DFT results

According to r2SCAN+rVV10, TiAl(101) on ZrO2(001) (baddeleyite structure) (remark: this method failed a lab check: a work of adhesion's change between two substrates) has a work of separation of 2.05 J/m², a work of adhesion (at most twice the metal's surface energy) of 2.05 J/m² and a contact angle of 89.9 degrees.

According to r2SCAN+rVV10, I41/amd Mo2N(001) on P63/mmc GaS(0001) (remark: this method failed a lab check: work of separation) has a work of separation of 1.11 J/m².

At the r2SCAN+rVV10 level, B2 VTc(110) on an orthorhombic Ti3B4(001) substrate shows a work of separation of 3.98 J/m², a shortest distance across of 2.45 Å and a contact potential of 0.876 eV.

At the r2SCAN+rVV10 level, I4/m Ta4N5(100) on R-3m BaGeF6(11-20) (remark: this method failed a lab check: work of separation) shows a work of separation of 0.570 J/m².

At the r2SCAN+rVV10 level, Fm-3m Ag(100) on I41/amd YPO4(100), fit 2 (remark: this method failed a lab check: work of separation) shows a work of separation of 0.665 J/m².

According to r2SCAN+rVV10, Rh(001) on Sc2Si2O7(110) (thortveitite structure) (remark: this method failed a lab check: a work of adhesion's change between two substrates) has a work of separation of 1.28 J/m², a work of adhesion (at most twice the metal's surface energy) of 1.28 J/m² and a contact angle of 126 degrees.

At the r2SCAN+rVV10 level, monoclinic magnesium metavanadate (001) on a monoclinic bismuth vanadate (110) substrate shows a work of separation of 0.736 J/m², a shortest distance across of 1.98 Å and an interface dipole of 1.13 eV.

According to r2SCAN+rVV10, rhombohedral bismuth selenide (0001) on a tin selenide (010) (Cmcm) substrate has a work of separation of 0.330 J/m², a shortest distance across of 3.28 Å and an interface dipole of 0.170 eV.